Relaxed structures from a DFT study of C on S's site next to W on Mo's site in MoS2 (P63/mmc); 2H polytype, at the measured lattice

They can include metastable forms, forms that only their symmetry keeps from distorting, and reference structures, such as a clean host or a free molecule. Many lattices were held, and may come from another functional. Learned potentials proposed many of the starting structures, and made any amorphous part.

A supercell with the defect (1 C, 39 Mo, 79 S and 1 W atoms), relaxed in r2SCAN:
120
Lattice="12.676 0 0 1.5845 -2.7444 -12.324 1.5845 13.7222 0" pbc="T T T"
S 6.299 -1.829 -10.794
S 9.504 -1.831 -10.812
S 12.709 -1.831 -10.792
S 4.732 0.889 -10.794
S 7.916 0.914 -10.813
S 11.099 0.91 -10.812
S 14.282 0.89 -10.793
S 3.169 3.666 -10.812
S 6.332 3.663 -10.816
S 9.506 3.658 -10.819
S 12.679 3.659 -10.815
S 4.75 6.421 -10.81
S 7.919 6.41 -10.815
S 11.089 6.405 -10.818
S 14.259 6.414 -10.814
S 9.502 9.15 -10.812
S 3.181 9.184 -10.791
S 6.321 9.185 -10.792
S 12.673 9.15 -10.811
C 3.17 -1.824 -10.113
Mo 7.92 -0.917 -9.256
Mo 11.093 -0.921 -9.256
Mo 6.333 1.836 -9.256
Mo 9.507 1.829 -9.263
Mo 12.684 1.833 -9.256
Mo 4.752 4.585 -9.26
Mo 7.921 4.576 -9.265
Mo 11.09 4.575 -9.265
Mo 14.26 4.582 -9.262
Mo 3.161 7.331 -9.253
Mo 6.342 7.33 -9.255
Mo 9.507 7.319 -9.261
Mo 12.671 7.32 -9.26
Mo 11.088 10.062 -9.259
Mo 1.605 -0.925 -9.207
W 4.734 -0.922 -9.21
Mo 3.165 1.845 -9.249
Mo 4.75 10.094 -9.206
Mo 7.926 10.058 -9.249
Mo 14.251 10.062 -9.249
S 1.58 0.943 -7.686
S 4.754 0.942 -7.687
S 7.922 0.919 -7.708
S 11.092 0.916 -7.709
S 3.168 3.678 -7.7
S 6.339 3.67 -7.708
S 9.506 3.66 -7.71
S 12.673 3.667 -7.709
S 4.752 6.415 -7.706
S 7.924 6.402 -7.708
S 11.088 6.401 -7.706
S 14.253 6.407 -7.705
S 3.147 9.141 -7.685
S 6.354 9.138 -7.686
S 9.512 9.142 -7.699
S 12.664 9.144 -7.699
S 7.94 11.887 -7.686
S 11.089 11.893 -7.707
S 14.238 11.886 -7.687
S 4.757 11.9 -7.567
S 1.583 -0.916 -4.633
S 4.755 -0.915 -4.631
S 7.923 -0.916 -4.634
S 11.092 -0.916 -4.633
S 3.17 1.829 -4.635
S 6.338 1.828 -4.634
S 9.508 1.827 -4.634
S 12.675 1.828 -4.636
S 1.584 4.572 -4.634
S 4.753 4.572 -4.635
S 7.923 4.571 -4.637
S 11.093 4.571 -4.636
S 3.168 7.317 -4.635
S 6.338 7.317 -4.637
S 9.507 7.317 -4.638
S 12.677 7.317 -4.636
S 4.753 10.061 -4.632
S 7.923 10.062 -4.635
S 11.092 10.063 -4.635
S 14.26 10.063 -4.633
Mo 1.585 0.915 -3.083
Mo 4.752 0.915 -3.077
Mo 7.923 0.914 -3.079
Mo 11.093 0.914 -3.078
Mo 3.169 3.657 -3.079
Mo 6.338 3.658 -3.081
Mo 9.507 3.657 -3.081
Mo 12.676 3.656 -3.079
Mo 1.584 6.401 -3.08
Mo 4.753 6.402 -3.082
Mo 7.923 6.402 -3.083
Mo 11.092 6.401 -3.082
Mo 3.169 9.147 -3.079
Mo 6.338 9.147 -3.08
Mo 9.507 9.146 -3.081
Mo 12.676 9.147 -3.08
Mo 4.753 11.893 -3.078
Mo 7.923 11.891 -3.077
Mo 11.092 11.892 -3.078
Mo 14.261 11.893 -3.077
S 3.164 1.827 -1.522
S 6.338 1.829 -1.525
S 9.508 1.829 -1.525
S 12.681 1.826 -1.522
S 1.584 4.572 -1.524
S 4.753 4.573 -1.526
S 7.923 4.573 -1.528
S 11.092 4.572 -1.527
S 3.169 7.317 -1.527
S 6.338 7.317 -1.528
S 9.507 7.316 -1.528
S 12.675 7.316 -1.527
S 1.584 10.062 -1.525
S 4.754 10.063 -1.525
S 7.923 10.061 -1.526
S 11.091 10.061 -1.526
S 3.169 12.812 -1.522
S 6.337 12.807 -1.523
S 9.507 12.808 -1.524
S 12.677 12.807 -1.522
